Calculated properties

- C-type yttrium sesquioxide, Au atom occupying an Y lattice site, Wyckoff 24d, CN = 6 (O), d_avg = 2.28 Å: DD-RSH-CAM (remark: spin-orbit coupling matters here, and is left out; less sure for a partly filled d or f shell; the host's gap may be too wide) charge-state transition level (+1/0) referenced to the VBM 2.20 eV, charge-state transition level (+1/0) under the CBM 4.88 eV, charge-state transition level (0/−2) referenced to the VBM 3.67 eV, charge-state transition level (0/−2) under the CBM 3.41 eV
- [WO(C3H4O3)(OH)2(H2O)] species in an aqueous medium, octahedral, singlet, ligand bound by 1 alcohol O and 1 carboxyl O; ligand, in any protonation state: L-lactate: B3LYP-D4/C-PCM with 12 explicit outer waters mean bond length from W to the ligand's alcohol O 1.940 Å, mean coordination bond length ⟨W–O(carboxyl)⟩ 2.094 Å, mean bond length ⟨W–O_oxo⟩ 1.719 Å, average W–OH bond length 1.877 Å, mean W–O(water) bond distance 2.311 Å, number of H-bonds donated to outer-shell waters 4
- β-Si3N4(0001) with NH2 and NH coverages of 6.0 and 6.0 nm⁻², band of the antisymmetric N-H stretch of hydrogen-bonded NH2 bonded to two Si (one mode per cell) at the reacting site after the step N-MoF5* + NH3 → N-MoF4(NH2)* + HF (earlier: MoF6 binds at N-H and loses F as HF; one surface proton had also moved), computational cell 1.5 nm² in area: PBEsol (remark: such values missed their lab check in r2SCAN+rVV10; the product may have lower forms) harmonic vibrational frequency 2854 cm-1
- the gas-phase dissociative ionization e⁻ + TaF5(NH3) → TaF4(NH3) + F⁺ + 2 e⁻: PBE0-D3(BJ)//ωB97X-D3(BJ) (remark: not checked against measurements) thermochemical threshold at 0 K 23.62 eV